r2SCAN meta-GGA run on As₄S₃Te₃, two-dimensional structure, +3% in-plane biaxial strain (remark: doubtful) finished: electron affinity (EA) = 5.4 eV
HSE06 hybrid DFT run on B₂NAs, two-dimensional structure finished: electron affinity (EA) = 3.6 eV
HSEsol run on Pb₂SSe, two-dimensional structure, -0.8% in-plane biaxial strain (remark: doubtful) finished: electron affinity (EA) = 2.8 eV
HSE06 hybrid DFT run on Sn2SeTe, sheet, +2% biaxial strain in its plane finished: electron affinity (EA) = 3.3 eV